{"formula": "YPtP2", "sg": "I-4m2", "xc": "SevenNet-0 (machine-learned potential)", "heat of formation [eV per atom]": -1.07}